crystal, space group, system, functional, result
Ir₅CuAl₄, "P4/mmm, tetragonal", -, DFT-PBEsol, calculated band gap 0.00 eV
RbNiAsF₆, "P3, trigonal", -, DFT-PBEsol, elastic stiffness constant C44 12.65 GPa; highest spin magnetic moment among all atomic sites 1.652 μB; Voigt-Reuss-Hill Poisson ratio ν_VRH 0.338; polycrystalline longitudinal elastic wave velocity v_l 3.440 km/s; v_t (polycrystal) 1.702 km/s; elastic-constant Debye temperature T_D 221.1 K
ordered K₀.₄Li₀.₆I, "C2/m, monoclinic", under +1.8% shear between [001] and [010], MACE-MPA-0+D3(BJ) (machine-learned potential), E_strained − E_unstrained 0.266 meV atom⁻¹; τ 0.143 GPa
Sn₄PbSe₅, "I4/m, tetragonal", at p = 4 GPa, MACE-MPA-0 (machine-learned potential), V/N 26.2 Å³/atom